Computed values

At the r2SCAN level, tetragonal Zr2TiAu (space group #131) shows a free-carrier plasma frequency of 2.44 eV, a root mean square (RMS) electron velocity on the Fermi surface of 2.36 ×10⁵ m/s, a ρλ of 22.0 ×10⁻¹⁶ Ω m², a lowest plasma frequency ωp of 2.24 eV, a maximum Drude plasma frequency of 2.53 eV and a ρλ product along the best axis of 21.5 ×10⁻¹⁶ Ω m². According to r2SCAN+rVV10, rhombohedral Pt2Te3 (space group #166) has a free-carrier plasma frequency of 3.59 eV, a root mean square (RMS) electron velocity on the Fermi surface of 6.78 ×10⁵ m/s, a ρλ of 27.0 ×10⁻¹⁶ Ω m², a lowest plasma frequency ωp of 2.31 eV, a maximum Drude plasma frequency of 4.08 eV and a ρλ product along the best axis of 21.0 ×10⁻¹⁶ Ω m². According to r2SCAN, monoclinic Sc3Pd7Si4 (space group #12) has a free-carrier plasma frequency of 2.78 eV, a root mean square (RMS) electron velocity on the Fermi surface of 3.15 ×10⁵ m/s, a ρλ of 21.9 ×10⁻¹⁶ Ω m², a lowest plasma frequency ωp of 2.29 eV, a maximum Drude plasma frequency of 3.18 eV and a ρλ product along the best axis of 16.0 ×10⁻¹⁶ Ω m². According to r2SCAN, cubic YNi4In (space group #216) has a free-carrier plasma frequency of 3.20 eV, a root mean square (RMS) electron velocity on the Fermi surface of 2.87 ×10⁵ m/s and a ρλ of 14.3 ×10⁻¹⁶ Ω m². According to r2SCAN, rhombohedral Sc4Zr3TaN8 (space group #166) has a free-carrier plasma frequency of 5.74 eV, a root mean square (RMS) electron velocity on the Fermi surface of 7.52 ×10⁵ m/s, a ρλ of 11.8 ×10⁻¹⁶ Ω m², a lowest plasma frequency ωp of 5.04 eV, a maximum Drude plasma frequency of 6.06 eV and a ρλ product along the best axis of 10.7 ×10⁻¹⁶ Ω m². According to r2SCAN, monoclinic Y3RhCu3 (space group #12) has a free-carrier plasma frequency of 3.16 eV, a root mean square (RMS) electron velocity on the Fermi surface of 3.51 ×10⁵ m/s, a ρλ of 18.6 ×10⁻¹⁶ Ω m², a lowest plasma frequency ωp of 2.45 eV, a maximum Drude plasma frequency of 3.76 eV and a ρλ product along the best axis of 13.3 ×10⁻¹⁶ Ω m². At the r2SCAN level, MgTiZn6 (space group P4/mmm) shows a free-carrier plasma frequency of 5.50 eV, a root mean square (RMS) electron velocity on the Fermi surface of 5.90 ×10⁵ m/s, a ρλ of 10.3 ×10⁻¹⁶ Ω m², a lowest plasma frequency ωp of 5.25 eV, a maximum Drude plasma frequency of 5.97 eV and a ρλ product along the best axis of 8.79 ×10⁻¹⁶ Ω m². According to r2SCAN, orthorhombic AcPd4Al (space group #65) has a free-carrier plasma frequency of 3.60 eV, a root mean square (RMS) electron velocity on the Fermi surface of 6.06 ×10⁵ m/s, a ρλ of 24.8 ×10⁻¹⁶ Ω m², a lowest plasma frequency ωp of 3.21 eV, a maximum Drude plasma frequency of 4.09 eV and a ρλ product along the best axis of 19.0 ×10⁻¹⁶ Ω m². At the r2SCAN level, monoclinic Co5Ir2 (space group #12) shows a free-carrier plasma frequency of 5.46 eV, a root mean square (RMS) electron velocity on the Fermi surface of 4.27 ×10⁵ m/s, a ρλ of 8.07 ×10⁻¹⁶ Ω m², a lowest plasma frequency ωp of 4.99 eV, a maximum Drude plasma frequency of 5.69 eV and a ρλ product along the best axis of 7.31 ×10⁻¹⁶ Ω m². At the r2SCAN level, Sc2Mn3Si (space group C2) shows a free-carrier plasma frequency of 1.42 eV, a root mean square (RMS) electron velocity on the Fermi surface of 1.27 ×10⁵ m/s, a ρλ of 36.1 ×10⁻¹⁶ Ω m², a lowest plasma frequency ωp of 0.91 eV, a maximum Drude plasma frequency of 1.84 eV and a ρλ product along the best axis of 24.1 ×10⁻¹⁶ Ω m². At the r2SCAN level, orthorhombic HfRh6Ga5 (space group #65) shows a free-carrier plasma frequency of 3.86 eV, a root mean square (RMS) electron velocity on the Fermi surface of 5.54 ×10⁵ m/s, a ρλ of 18.9 ×10⁻¹⁶ Ω m², a lowest plasma frequency ωp of 2.92 eV, a maximum Drude plasma frequency of 5.04 eV and a ρλ product along the best axis of 10.7 ×10⁻¹⁶ Ω m². At the r2SCAN level, LiRh3Cd4 (space group I4/mmm) shows a free-carrier plasma frequency of 4.80 eV, a root mean square (RMS) electron velocity on the Fermi surface of 6.51 ×10⁵ m/s, a ρλ of 14.8 ×10⁻¹⁶ Ω m², a lowest plasma frequency ωp of 4.45 eV, a maximum Drude plasma frequency of 4.96 eV and a ρλ product along the best axis of 13.8 ×10⁻¹⁶ Ω m². At the r2SCAN+rVV10 level, AuSb2 (space group P-3m1) shows a free-carrier plasma frequency of 8.77 eV, a root mean square (RMS) electron velocity on the Fermi surface of 11.7 ×10⁵ m/s, a ρλ of 8.10 ×10⁻¹⁶ Ω m², a lowest plasma frequency ωp of 8.45 eV, a maximum Drude plasma frequency of 8.93 eV and a ρλ product along the best axis of 7.95 ×10⁻¹⁶ Ω m². According to r2SCAN, Y2Ga9Al (space group P4/mmm) has a free-carrier plasma frequency of 5.89 eV, a root mean square (RMS) electron velocity on the Fermi surface of 8.02 ×10⁵ m/s, a ρλ of 12.4 ×10⁻¹⁶ Ω m², a lowest plasma frequency ωp of 5.21 eV, a maximum Drude plasma frequency of 6.21 eV and a ρλ product along the best axis of 11.7 ×10⁻¹⁶ Ω m². According to r2SCAN, tetragonal Ti2CN (space group #123) has a free-carrier plasma frequency of 5.91 eV, a root mean square (RMS) electron velocity on the Fermi surface of 6.48 ×10⁵ m/s, a ρλ of 9.40 ×10⁻¹⁶ Ω m², a lowest plasma frequency ωp of 5.78 eV, a maximum Drude plasma frequency of 6.18 eV and a ρλ product along the best axis of 9.07 ×10⁻¹⁶ Ω m². According to r2SCAN, CaNiPt (space group Imma) has a free-carrier plasma frequency of 3.95 eV, a root mean square (RMS) electron velocity on the Fermi surface of 3.31 ×10⁵ m/s, a ρλ of 11.4 ×10⁻¹⁶ Ω m², a lowest plasma frequency ωp of 3.64 eV, a maximum Drude plasma frequency of 4.27 eV and a ρλ product along the best axis of 10.3 ×10⁻¹⁶ Ω m².